Simulation summary

crystal & space group & case & functional & remark & net magnetic moment [μB per atom] \\
\hline
LiGaVO₄ & C2/c, No. 15 & - & r²SCAN & - & 0.00 \\
Ni₅ReO₈ & Cm, No. 8 & - & PBE+U & - & 0.07 \\
CrMoCN & R3m & - & WC & - & 0.31 \\
La3GdO4Br4 & P4mm & - & PBE+U & - & 0.58 \\
Mn₂Ag₄GaSn & R3̄m, No. 166 & - & PBEsol & - & 1.03 \\
TiAlP2 & P-4m2 & - & TPSS & - & 0.23 \\
Fe₁₅Co & Pm3̄m, No. 221 & +2% [001] uniaxial strain & PBEsol & - & 2.24 \\
Mg₂Mn₂N & P4/mmm, No. 123 & +0.5% [100] uniaxial strain & PBE & not the ground state & 0.90 \\